La2SeS (space group R-3m); r2SCAN+rVV10; interband ε2 (3 eV) 2.8; interband ε2 (5 eV) 5.8